Computed values

CH₃-capped (101) facet of SiO₂ in the α-cristobalite phase with 4.9 Si–CH₃ bonds per nm², surface C atom (bonded to 3 H, and to O of the adsorbate; 0.3 Å above the adsorbate-free surface's top heavy atom) beside reacted atomic O (turned into CH3O (with CH3 from the slab, on Si)), θ = 0.61 nm⁻²
functional: r²SCAN on r²SCAN+rVV10 geometries
remark: other products may be lower
Bader effective charge of carbon in the ground state: 0.49 e
Q_Bader of C (final state, incl. core-hole charge): -0.58 e